DFT results

| compound | space group | system | method | net magnetic moment [μB per atom] |
|---|---|---|---|---|
| InNiCo₂ | I4/mmm | +2.4% biaxial strain in the (001) plane, other dimensions held | r2SCAN | 0.98 |